Relaxed structures from a DFT study of P on B's site at the B core of the 90° Shockley partial in BAs (F-43m)

They can include metastable forms and reference structures, such as a clean host or a free molecule. Learned potentials proposed many of the starting structures, and made any amorphous part.

The defect in the dipole's cell (As288B287P, charge -1, net moment 1 μB), relaxed in r2SCAN:
576
Lattice="16.5858 -16.6472 0.0114 18.557 16.6472 -0.0169 0 0 13.5337" pbc="T T T"
As 17.33 -14.205 0.035
B 19.238 -13.491 0.032
As 13.285 -11.454 0.021
As 19.15 -11.42 0.022
B 15.235 -10.742 0.024
B 21.064 -10.697 0.015
As 9.28 -8.698 0.015
As 15.203 -8.66 0.019
As 21.038 -8.644 0.012
B 11.252 -7.976 0.006
B 17.159 -7.965 0.018
As 17.182 -5.889 0.018
As 22.984 -5.912 0.003
B 24.925 -5.266 0.014
B 7.252 -5.194 0.011
B 13.263 -5.184 0.014
B 19.143 -5.197 0.015
As 24.957 -3.225 0.012
As 30.64 -3.203 0.008
As 7.171 -3.107 0.008
As 13.35 -3.098 0.015
As 19.231 -3.124 0.018
B 26.889 -2.601 0.021
B 3.215 -2.431 0.032
B 15.362 -2.417 0.018
B 21.196 -2.438 0.011
As 21.387 -0.365 0.01
As 32.348 -0.372 0.021
As 15.587 -0.342 0.03
B 30.393 0.285 0.036
B 17.568 0.352 0.02
As 17.799 2.424 0.017
As 29.993 2.356 0.022
As 6.472 2.498 0.006
As 12.084 2.588 0.014
B 19.788 3.115 0.016
B 31.934 3.116 0.018
B 14.021 3.19 0.013
As 14.084 5.241 0.006
As 19.892 5.19 0.011
B 27.838 5.823 -0.001
B 16.028 5.91 0.009
B 21.876 5.869 0.011
As 16.055 7.97 0.007
As 21.904 7.953 0.008
B 12.195 8.644 -0.003
B 23.875 8.642 0.005
B 17.997 8.663 0.007
As 12.186 10.682 0
As 17.976 10.733 0.007
As 23.853 10.737 0.003
B 14.106 11.389 -0.004
B 19.915 11.431 0.007
As 19.837 13.506 0.012
B 15.945 14.184 0.005
As 27.023 -0.593 0.092
As 2.995 -0.339 0.08
B 1.008 0.355 0.057
B 6.697 0.405 0.069
B 11.766 0.571 0.236
P 9.945 0.525 0.994
As 10.306 -3.015 1.601
As 9.296 2.71 1.563
B 7.354 5.981 1.646
As 14.408 -14.221 1.722
B 16.332 -13.503 1.723
As 16.235 -11.431 1.715
As 22.034 -11.388 1.698
B 12.253 -10.794 1.71
B 18.169 -10.728 1.713
As 12.236 -8.684 1.703
As 18.136 -8.657 1.709
As 23.929 -8.633 1.68
B 8.29 -7.98 1.708
B 14.209 -7.975 1.711
B 20.076 -7.956 1.705
B 25.873 -7.993 1.693
As 25.873 -5.963 1.698
As 8.287 -5.854 1.7
As 14.232 -5.882 1.712
As 20.097 -5.891 1.705
B 27.807 -5.317 1.708
B 16.213 -5.196 1.712
B 22.045 -5.21 1.698
B 10.276 -5.14 1.654
As 27.808 -3.294 1.716
As 4.239 -3.109 1.725
As 16.301 -3.116 1.718
As 22.12 -3.142 1.702
B 24.073 -2.485 1.705
B 29.697 -2.543 1.699
B 6.198 -2.372 1.737
B 12.394 -2.364 1.689
B 18.288 -2.425 1.713
As 29.409 -0.513 1.652
As 18.477 -0.35 1.722
As 24.214 -0.399 1.695
B 20.465 0.336 1.711
B 26.202 0.271 1.723
B 33.244 0.341 1.715
B 14.72 0.373 1.737
As 26.74 2.291 1.707
As 14.911 2.447 1.71
As 20.741 2.405 1.706
As 3.634 2.457 1.716
B 28.872 2.958 1.7
B 16.871 3.131 1.709
B 22.78 3.069 1.703
B 5.51 3.202 1.697
B 11.2 3.32 1.691
As 28.828 5.098 1.695
As 16.969 5.203 1.702
As 22.857 5.157 1.7
As 11.211 5.336 1.692
B 24.861 5.817 1.697
B 13.152 5.945 1.696
B 18.932 5.893 1.702
As 24.876 7.938 1.694
As 13.161 7.984 1.694
As 18.966 7.968 1.7
B 15.093 8.665 1.697
B 20.926 8.66 1.699
As 15.071 10.721 1.697
As 20.908 10.743 1.7
B 16.995 11.424 1.698
B 22.864 11.45 1.699
As 16.918 13.491 1.699
B 18.831 14.2 1.702
As 18.622 16.292 1.714
As 12.771 -0.301 1.789
B 3.964 0.379 1.78
As 6.032 -0.271 1.874
B 9.386 -2.351 3.316
As 9.88 -0.31 3.257
B 8.317 3.312 3.307
As 8.325 5.335 3.322
As 17.328 -14.206 3.416
B 19.236 -13.489 3.416
As 13.282 -11.458 3.402
As 19.147 -11.422 3.404
B 15.233 -10.746 3.404
B 21.066 -10.713 3.397
As 9.278 -8.698 3.397
As 15.203 -8.665 3.401
As 21.037 -8.655 3.394
B 11.247 -7.966 3.388
B 17.159 -7.968 3.4
B 22.967 -7.967 3.38
As 17.183 -5.892 3.4
As 22.976 -5.925 3.388
As 11.258 -5.847 3.375
B 24.915 -5.291 3.385
B 13.251 -5.169 3.403
B 19.143 -5.198 3.398
B 7.306 -5.128 3.402
As 24.945 -3.261 3.391
As 30.631 -3.192 3.405
As 13.316 -3.074 3.419
As 19.233 -3.126 3.4
As 7.283 -2.991 3.405
B 26.861 -2.603 3.399
B 3.196 -2.434 3.41
B 15.344 -2.409 3.413
B 21.197 -2.44 3.398
As 21.385 -0.366 3.409
As 32.307 -0.374 3.392
As 2.967 -0.342 3.428
B 23.363 0.283 3.423
B 30.32 0.285 3.37
B 0.99 0.354 3.413
B 17.556 0.354 3.427
As 23.723 2.347 3.419
As 17.799 2.426 3.403
As 29.98 2.358 3.383
As 12.034 2.495 3.389
As 6.451 2.562 3.407
B 25.817 2.99 3.423
B 13.986 3.149 3.397
B 19.79 3.117 3.396
B 31.926 3.111 3.387
As 25.843 5.109 3.407
As 14.068 5.216 3.39
As 19.895 5.194 3.393
B 27.838 5.824 3.39
B 16.018 5.897 3.393
B 21.881 5.875 3.39
B 10.253 5.979 3.38
As 10.253 8.006 3.383
As 16.048 7.963 3.39
As 21.913 7.966 3.388
B 12.197 8.648 3.388
B 17.992 8.658 3.391
B 23.891 8.662 3.385
As 12.186 10.682 3.389
As 17.97 10.73 3.39
As 23.883 10.774 3.386
B 14.102 11.398 3.394
B 19.908 11.427 3.39
As 19.826 13.503 3.391
B 15.938 14.187 3.39
As 26.692 -0.586 3.479
As 15.561 -0.335 3.457
B 11.825 0.406 3.456
B 6.925 0.569 3.701
B 8.549 0.59 4.455
As 9.188 2.543 4.955
B 7.361 5.969 5.043
As 14.39 -14.226 5.105
B 16.322 -13.511 5.106
As 16.229 -11.437 5.099
As 22.03 -11.38 5.097
B 12.277 -10.761 5.091
B 18.164 -10.734 5.097
As 12.251 -8.666 5.083
As 18.131 -8.663 5.093
As 23.932 -8.638 5.068
B 8.288 -7.983 5.09
B 14.218 -7.966 5.09
B 20.07 -7.965 5.087
B 25.872 -7.98 5.082
As 8.287 -5.861 5.091
As 14.239 -5.88 5.09
As 20.089 -5.903 5.088
As 25.869 -5.95 5.085
B 27.807 -5.299 5.088
B 10.273 -5.15 5.075
B 16.218 -5.196 5.091
B 22.031 -5.228 5.083
As 27.79 -3.268 5.088
As 22.1 -3.172 5.088
As 4.219 -3.128 5.092
As 16.31 -3.119 5.096
As 10.298 -3.035 5.068
B 24.041 -2.552 5.087
B 29.655 -2.498 5.09
B 6.154 -2.373 5.093
B 12.342 -2.357 5.131
B 18.295 -2.425 5.092
As 24.307 -0.529 5.088
As 18.493 -0.35 5.102
As 29.471 -0.41 5.091
B 20.465 0.342 5.093
B 27.525 0.291 5.086
B 33.222 0.338 5.099
B 3.846 0.374 5.128
As 26.982 2.328 5.085
As 14.891 2.444 5.1
As 20.731 2.412 5.09
As 3.629 2.462 5.098
B 16.863 3.126 5.091
B 22.751 3.087 5.087
B 28.952 3.07 5.085
B 5.51 3.222 5.103
B 11.129 3.191 5.072
As 16.966 5.2 5.086
As 22.848 5.169 5.084
As 28.876 5.156 5.08
As 11.178 5.25 5.068
B 24.847 5.843 5.081
B 13.125 5.908 5.079
B 18.931 5.889 5.085
As 24.871 7.95 5.079
As 13.149 7.957 5.077
As 18.965 7.964 5.082
B 15.086 8.65 5.08
B 20.925 8.654 5.081
As 15.069 10.709 5.08
As 20.903 10.735 5.08
B 16.992 11.423 5.082
B 22.856 11.437 5.078
As 16.917 13.496 5.083
B 18.835 14.201 5.086
As 18.63 16.293 5.096
As 5.795 -0.288 5.176
B 14.591 0.376 5.156
As 12.519 -0.265 5.266
As 8.665 -0.272 6.442
B 9.129 -2.339 6.676
As 26.688 -0.586 6.691
B 25.817 2.991 6.747
B 8.336 3.27 6.68
As 8.319 5.298 6.724
As 17.327 -14.207 6.8
B 19.235 -13.493 6.798
As 13.281 -11.456 6.788
As 19.148 -11.422 6.789
B 15.233 -10.744 6.791
B 21.061 -10.699 6.783
As 9.28 -8.697 6.784
As 15.201 -8.662 6.786
As 21.034 -8.648 6.78
B 11.253 -7.978 6.773
B 17.158 -7.966 6.785
B 22.966 -7.965 6.764
As 11.273 -5.871 6.759
As 17.181 -5.89 6.786
As 22.976 -5.923 6.772
B 24.915 -5.289 6.783
B 7.255 -5.181 6.78
B 13.263 -5.183 6.781
B 19.142 -5.199 6.783
As 24.945 -3.26 6.782
As 30.629 -3.194 6.777
As 7.184 -3.089 6.777
As 13.348 -3.096 6.787
As 19.23 -3.125 6.787
B 26.861 -2.602 6.776
B 3.214 -2.43 6.798
B 15.36 -2.416 6.786
B 21.195 -2.44 6.78
As 21.383 -0.365 6.777
As 32.303 -0.375 6.801
As 2.993 -0.339 6.84
As 15.582 -0.342 6.802
B 23.363 0.282 6.756
B 30.315 0.286 6.814
B 1.003 0.354 6.815
B 6.731 0.402 6.847
B 17.564 0.351 6.788
As 23.723 2.347 6.756
As 17.797 2.424 6.785
As 29.979 2.359 6.79
As 6.484 2.496 6.781
As 12.069 2.561 6.798
B 19.786 3.115 6.783
B 31.926 3.112 6.785
B 14.003 3.185 6.781
As 25.843 5.11 6.756
As 14.079 5.235 6.776
As 19.891 5.19 6.779
B 27.838 5.824 6.769
B 16.023 5.91 6.775
B 21.876 5.869 6.778
B 10.247 5.959 6.755
As 10.251 7.991 6.757
As 16.053 7.97 6.773
As 21.905 7.955 6.775
B 12.194 8.641 6.764
B 23.876 8.645 6.773
B 17.996 8.663 6.773
As 12.184 10.677 6.763
As 17.974 10.734 6.772
As 23.857 10.741 6.771
B 14.099 11.395 6.765
B 19.914 11.431 6.773
As 19.836 13.507 6.776
B 15.935 14.186 6.773
B 11.605 0.578 7.069
B 9.954 0.573 7.761
As 9.328 2.549 8.301
As 23.93 -8.637 8.448
B 10.278 -5.137 8.421
As 10.305 -3.018 8.363
B 26.204 0.271 8.448
B 7.357 5.978 8.415
As 14.408 -14.221 8.487
B 16.331 -13.503 8.488
As 16.235 -11.431 8.481
As 22.035 -11.387 8.464
B 12.254 -10.795 8.479
B 18.168 -10.728 8.479
As 12.236 -8.685 8.47
As 18.136 -8.657 8.476
B 8.29 -7.977 8.475
B 14.209 -7.975 8.479
B 20.076 -7.956 8.472
B 25.873 -7.993 8.464
As 25.873 -5.964 8.468
As 8.289 -5.851 8.466
As 14.232 -5.881 8.479
As 20.097 -5.891 8.474
B 27.807 -5.317 8.465
B 16.213 -5.196 8.479
B 22.045 -5.209 8.466
As 27.809 -3.295 8.459
As 4.239 -3.109 8.49
As 16.301 -3.116 8.484
As 22.12 -3.142 8.472
B 24.073 -2.484 8.469
B 29.697 -2.545 8.483
B 6.194 -2.368 8.501
B 12.386 -2.356 8.455
B 18.288 -2.425 8.481
As 29.414 -0.515 8.538
As 18.477 -0.35 8.488
As 24.216 -0.399 8.483
As 12.735 -0.284 8.535
B 20.465 0.336 8.481
B 33.243 0.341 8.475
B 3.959 0.379 8.541
B 14.696 0.368 8.499
As 26.741 2.292 8.463
As 14.904 2.444 8.473
As 20.741 2.405 8.473
As 3.634 2.458 8.481
B 28.872 2.958 8.47
B 16.865 3.129 8.475
B 22.78 3.069 8.472
B 5.508 3.205 8.458
B 11.176 3.317 8.454
As 28.828 5.098 8.465
As 16.967 5.201 8.468
As 22.857 5.157 8.468
As 11.206 5.321 8.46
B 24.861 5.818 8.466
B 13.144 5.944 8.462
B 18.93 5.892 8.468
As 24.877 7.939 8.462
As 13.16 7.981 8.461
As 18.966 7.968 8.466
B 15.092 8.665 8.463
B 20.926 8.66 8.465
As 15.071 10.721 8.462
As 20.908 10.743 8.466
B 16.994 11.424 8.463
B 22.863 11.451 8.465
As 16.917 13.491 8.463
B 18.83 14.2 8.465
As 18.621 16.292 8.47
As 6.019 -0.268 8.631
As 9.853 -0.244 9.777
B 8.34 3.288 10.017
B 22.972 -7.959 10.145
As 11.258 -5.849 10.138
B 9.398 -2.306 10.059
As 27.036 -0.593 10.074
As 12.031 2.49 10.136
As 8.329 5.311 10.081
B 10.25 5.979 10.142
As 17.328 -14.204 10.18
B 19.236 -13.486 10.179
As 13.286 -11.456 10.17
As 19.148 -11.419 10.17
B 15.236 -10.744 10.171
B 21.067 -10.709 10.161
As 9.279 -8.699 10.164
As 15.204 -8.663 10.168
As 21.04 -8.65 10.161
B 11.248 -7.967 10.156
B 17.16 -7.967 10.167
As 17.184 -5.891 10.167
As 22.985 -5.913 10.156
B 24.926 -5.266 10.153
B 13.251 -5.168 10.17
B 19.144 -5.196 10.166
B 7.306 -5.121 10.167
As 24.958 -3.225 10.161
As 30.642 -3.203 10.175
As 13.315 -3.073 10.176
As 19.235 -3.124 10.168
As 7.292 -2.982 10.161
B 26.89 -2.601 10.153
B 3.194 -2.435 10.173
B 15.343 -2.409 10.179
B 21.199 -2.438 10.167
As 21.39 -0.365 10.175
As 32.353 -0.372 10.171
As 2.962 -0.341 10.185
As 15.559 -0.335 10.211
B 23.369 0.279 10.207
B 30.397 0.285 10.151
B 0.991 0.355 10.172
B 11.787 0.407 10.203
B 17.554 0.353 10.191
As 23.725 2.344 10.185
As 17.799 2.426 10.167
As 29.994 2.356 10.151
As 6.459 2.569 10.16
B 25.818 2.981 10.188
B 13.98 3.149 10.16
B 19.789 3.117 10.163
B 31.934 3.115 10.154
As 25.845 5.104 10.174
As 14.067 5.215 10.153
As 19.895 5.194 10.159
B 27.839 5.822 10.158
B 16.016 5.897 10.158
B 21.881 5.875 10.156
As 10.253 8.004 10.15
As 16.048 7.962 10.154
As 21.913 7.966 10.154
B 12.196 8.65 10.152
B 17.991 8.657 10.157
B 23.891 8.663 10.152
As 12.188 10.685 10.152
As 17.97 10.729 10.155
As 23.884 10.775 10.151
B 14.108 11.391 10.162
B 19.908 11.427 10.156
As 19.825 13.502 10.156
B 15.948 14.185 10.158
B 6.898 0.57 10.437
B 8.549 0.58 11.093
As 9.187 2.528 11.694
As 12.25 -8.666 11.85
As 23.935 -8.635 11.831
B 25.873 -7.972 11.846
B 22.035 -5.218 11.849
B 10.273 -5.146 11.835
As 10.299 -3.028 11.801
B 6.149 -2.375 11.849
B 11.128 3.186 11.819
As 28.877 5.15 11.846
As 11.177 5.249 11.828
B 24.848 5.84 11.848
B 13.125 5.908 11.842
B 7.362 5.969 11.792
As 24.871 7.948 11.845
As 13.149 7.959 11.842
As 18.965 7.964 11.848
B 15.088 8.646 11.847
B 20.924 8.653 11.848
As 15.073 10.702 11.847
As 20.903 10.735 11.846
B 16.995 11.419 11.848
B 22.855 11.436 11.843
As 14.401 -14.225 11.872
B 16.328 -13.507 11.873
As 16.233 -11.433 11.866
As 22.031 -11.378 11.86
B 12.278 -10.762 11.859
B 18.167 -10.731 11.863
As 18.134 -8.66 11.86
B 8.288 -7.983 11.856
B 14.218 -7.966 11.858
B 20.073 -7.962 11.854
As 8.288 -5.861 11.852
As 14.239 -5.88 11.856
As 20.093 -5.899 11.856
As 25.874 -5.938 11.851
B 27.814 -5.295 11.854
B 16.218 -5.195 11.859
As 27.807 -3.263 11.855
As 22.113 -3.163 11.854
As 4.216 -3.129 11.856
As 16.31 -3.119 11.86
B 24.049 -2.509 11.855
B 29.678 -2.5 11.858
B 12.343 -2.363 11.893
B 18.295 -2.424 11.859
As 24.353 -0.488 11.858
As 29.545 -0.401 11.86
As 5.766 -0.285 11.919
As 18.495 -0.35 11.867
B 20.467 0.341 11.859
B 27.542 0.27 11.853
B 33.267 0.34 11.867
B 3.825 0.378 11.892
B 14.602 0.376 11.914
As 26.981 2.308 11.852
As 14.894 2.445 11.858
As 20.732 2.412 11.856
As 3.627 2.467 11.861
B 16.865 3.126 11.857
B 22.753 3.087 11.854
B 28.954 3.059 11.852
B 5.51 3.223 11.856
As 16.967 5.201 11.851
As 22.848 5.169 11.85
B 18.931 5.889 11.851
As 16.925 13.492 11.85
B 18.841 14.2 11.853
As 18.653 16.295 11.863
As 12.54 -0.276 11.969
As 8.547 -0.362 13.017
B 9.129 -2.385 13.427
B 8.322 3.276 13.411
B 22.971 -7.957 13.527
As 11.271 -5.867 13.521
B 23.366 0.279 13.506
As 23.724 2.345 13.523
B 25.818 2.981 13.516
As 25.845 5.104 13.522
As 8.314 5.313 13.481
B 10.248 5.96 13.515
As 10.251 7.995 13.521
